| Compound | System | Functional | Remark | Result |
|---|---|---|---|---|
| one Sn atom on free-standing monolayer 1H-WSe2 with one W vacancy | - | rev-vdW-DF2 on r2SCAN+rVV10 geometries | the same calculation in r2SCAN+rVV10 missed its lab check | E_bind at the most favourable binding site, free-atom reference, positive when bound 4.29 eV; ETS (through-sheet penetration, free atom = 0) -2.41 eV; energy relative to an adatom on the pristine sheet at its deepest site -3.32 eV; transition-state energy for passing through the sheet, relative to an adatom on the pristine sheet -1.44 eV |
| vacancy-compensated Be-doped Hf0.5Zr0.5O2 (monoclinic, P21/c) with 3.12% Be on cation sites and 1.56% vacancies on O sites | clamped to the polar phase's (111) plane at -2% biaxial strain, in its own lowest orientation, one quasi-random Zr16Hf15BeO63 cell | DFT-PBEsol | not checked against measurements; the monoclinic phase is strongly distorted | smallest pseudocubic lattice constant 5.059 Å; intermediate pseudocubic lattice parameter 5.129 Å; longest pseudocubic axis 5.316 Å |
| O interstitial in amorphous Ga2O3 | at a site where it rests at charge 0 as a peroxide ion, with O bonded to Ga at 2.07 Å, Ga at 2.08 Å, and O bonded to Ga at 1.92 Å, Ga at 1.96 Å, Fermi level at the conduction band minimum, against ½O2 | HSE06 (relaxed in HSE06) | a learned potential made the glass; not checked against measurements, and a related check on crystals missed; one site in one model | charged-state formation energy (q = 0) 0.78 eV; charged-state formation energy (q = -1) -0.39 eV; charged-state formation energy (q = -2) -2.24 eV |
| Σ25 (710)[001] symmetric tilt grain boundary in bcc W | - | DFT-r2SCAN | - | d_min(W-W) 2.58 Å |
| wurtzite BeO containing 50 at.% magnesium relative to total cations | stress-free, one quasi-random Be24Mg24O48 cell | r2SCAN+rVV10 | not checked against measurements | a-axis lattice constant 3.042 Å; c-axis length 4.530 Å |
| gas-phase reaction Si(NMe2)3(NEtMe) → Si(NMe2)2(NEtMe) + NMe2 | - | PBE0-D3(BJ) | - | length of the Si-N bond to the dissociating ligand before dissociation 1.721 Å; total Mayer-Wiberg bond order to the leaving ligand 0.81; relaxed stretching force constant of the bond being broken 413 N/m; Bader charge of the leaving ligand in the reactant -0.79 e; electronic dissociation energy to frozen fragments 415 kJ mol⁻¹ |
| 3C-silicon carbide | (Vac_C–P_Si) defect complex, in its lowest form at each charge | DFT-HSE06 | not checked against measurements | ε(+2/+1) − E_VBM at ΔV/V = -1.5% (hydrostatic) 1.053 eV; ε(+2/+1) − E_VBM at ΔV/V = +1.5% (hydrostatic) 1.086 eV; charge transition level ε(+2/+1) relative to the VBM at +2% biaxial strain in the (001) plane, most favorable defect orientation 0.939 eV; ε(+2/+1) − E_VBM for the lowest-energy orientation under [110] uniaxial stress at -1% strain 0.952 eV; ε(+2/+1) − E_VBM for the lowest-energy orientation under [110] uniaxial stress at +1% strain 0.997 eV |
| loss of one H atom from adsorbed NH3 to the Ni(111) surface, leaving NH2* and H* | - | RPBE//rev-vdW-DF2 | not checked against measurements | reaction energy with each species adsorbed separately 0.22 eV |
| Cr adatom on free-standing graphene with a 21.8° tilt grain boundary of pentagon-heptagon pairs | - | rev-vdW-DF2 on r2SCAN+rVV10 geometries | the same calculation in r2SCAN+rVV10 missed its lab check | E_bind at the most favourable binding site, free-atom reference, positive when bound 0.78 eV; ETS (through-sheet penetration, free atom = 0) 3.63 eV; energy relative to an adatom on the pristine sheet at its deepest site -0.37 eV; transition-state energy for passing through the sheet, relative to an adatom on the pristine sheet 4.04 eV |
| non-crystalline In–Ga–Zn oxide with [In]:[Ga]:[Zn] = 3:1:2 | Zn atom (bonded to 4 O and 1 H; to 4 O without the defect; 1.84 Å from the defect) at an O vacancy holding two H (charge 0; as two H on metals; the missing O was bonded to 2 In, 1 Ga and 1 Zn; nearest metals In at 2.1 Å, In at 2.1 Å, Ga at 2.3 Å, Zn at 2.8 Å and Ga at 3.3 Å) | DFT-r2SCAN | not checked against measurements; a learned potential made the glass; includes a lasting rearrangement of the glass; with the core hole its sign may differ | Zn 1s binding energy shift in the initial-state approximation, relative to the Zn mean in the pristine film 0.07 eV; defect-induced initial-state shift in the Zn 1s binding energy of the same atom 0.01 eV |
| B + Xe system (two neutral atoms in free space) | lowest electronic state found, classical scattering by the repulsive part of the potential, by centre-of-mass energy | scalar-relativistic LDA | not checked against measurements | MTCS at 100 eV 3.06 Å²; MTCS at 300 eV 1.62 Å²; MTCS at 1000 eV 0.731 Å²; MTCS at 3000 eV 0.305 Å² |
| e + MnO2 → O + MnO+ + 2e (dissociative ionization, gas phase) | - | r2SCAN-D4//ωB97X-D3(BJ) | not checked against measurements | 0 K thermochemical threshold energy 13.64 eV |